Computed values

DFT-r2SCAN gives ZnO (P63mc) with As on 2.78% of the Zn sites (1.2×10²¹ cm⁻³) (periodic array of neutral dopants, at the undoped r2SCAN lattice, site symmetry m) (remark: not checked against measurements; another form is close in energy, and other methods may prefer it) an average As nearest-neighbor distance of 2.047 Å, a smallest interatomic separation between As and its nearest neighbors (NN) of 1.834 Å, a longest As nearest-neighbor bond length of 2.670 Å, an off-centre displacement of arsenic of 0.15 Å, an average bond length of the replaced host atom before doping of 1.973 Å and a mean stress-free linear lattice strain of 0.310 %.
DFT-r2SCAN predicts that GaN (space group P63mc) doped with 2.7×10²¹ cm⁻³ As (6.25% of the N sublattice) (ordered doping, neutral 3m-symmetry centers, lattice parameters constrained to those of the undoped r2SCAN crystal) (remark: not checked against measurements) has an average As nearest-neighbor distance of 2.202 Å, a smallest interatomic separation between As and its nearest neighbors (NN) of 2.192 Å, a longest As nearest-neighbor bond length of 2.232 Å, an off-centre displacement of arsenic of 0.10 Å and an average bond length of the replaced host atom before doping of 1.948 Å.